Calculated properties

At the DFT (LDA) level, Au8Ag2InGa (C2/m) (remark: doubtful: it includes the strain energy of another functional's geometry) shows an energy of mixing from Au4AgGa and Au4AgIn in the Cmmm structure of 2.538 meV/atom.